Simulation summary

Calculations on cyclo[CCCHCH(O)CHCH]* → cyclo[CCCCHCH(O)CH]* + H* on Mo(110) with optB88-vdW//rev-vdW-DF2 (remark: the same calculation in rev-vdW-DF2 missed its lab check) yield an activation energy from the adsorbed reactant of 1.47 eV.
With RPBE//rev-vdW-DF2, we obtain for the reaction Ru(EtCp)2* → Ru(cyclo[C(CHCH3)CHCHCHCH])(EtCp)* + H* on Ru(0001) (remark: the reactant is unbound in this method, so this means little) an activation energy from the adsorbed reactant of 0.70 eV.